{"formula": "Ni9Ga3C", "sg": "P4/mmm, #123", "xc": "PET-OMat-S (machine-learned potential)", "Hill shear modulus [GPa]": 71.66, "polycrystalline Young's modulus (Hill) [GPa]": 190.0, "elastic stiffness coefficient c11 [GPa]": 308.7, "elastic stiffness coefficient c12 [GPa]": 109.1, "elastic stiffness coefficient c13 [GPa]": 147.1, "elastic stiffness coefficient c33 [GPa]": 221.9}
{"formula": "TiAlAs2", "sg": "P-4m2, #115", "xc": "SevenNet-l3i5 (machine-learned potential)", "Hill shear modulus [GPa]": 13.02, "polycrystalline Young's modulus (Hill) [GPa]": 36.74, "elastic stiffness coefficient c11 [GPa]": 82.91, "elastic stiffness coefficient c12 [GPa]": 51.21, "elastic stiffness coefficient c13 [GPa]": 66.13, "elastic stiffness coefficient c33 [GPa]": 99.71}
{"formula": "CdHg5S6", "sg": "Pm, #6", "xc": "PET-OMat-S (machine-learned potential)", "Hill shear modulus [GPa]": 17.15, "polycrystalline Young's modulus (Hill) [GPa]": 46.05, "Poisson's ratio from the Hill-averaged bulk and shear moduli": 0.343, "polycrystalline longitudinal sound velocity [km s⁻¹]": 3.258, "shear sound speed (polycrystalline) [km s⁻¹]": 1.595, "elastic Debye temperature θD [K]": 178.1}
{"formula": "WTaSb2", "sg": "P-6m2", "xc": "MACE-MPA-0 (machine-learned potential)", "Hill shear modulus [GPa]": 53.97, "polycrystalline Young's modulus (Hill) [GPa]": 145.7, "elastic stiffness coefficient c11 [GPa]": 211.7, "elastic stiffness coefficient c12 [GPa]": 103.4, "elastic stiffness coefficient c13 [GPa]": 170.0, "elastic stiffness coefficient c33 [GPa]": 215.4}